NiPt3La3 (Imm2), (100) face, slab thickness = 6.0 Å / HSE06 (remark: doubtful: it includes the strain energy of another functional's geometry) / surface energy σ 1.22 J m⁻²
GaAuZr4 (P4/mcc), (101) face, slab thickness = 4.2 Å / PET-OMat-S (machine-learned potential) / surface energy σ 1.49 J m⁻²
V5Si (Cmmm), (100) face, slab thickness = 6.1 Å / HSE06 (remark: doubtful: it includes the strain energy of another functional's geometry) / surface energy σ 2.88 J m⁻²
KCl2 (C2/m), (010) face, slab thickness = 8.6 Å / r2SCAN / surface energy σ 0.31 J m⁻²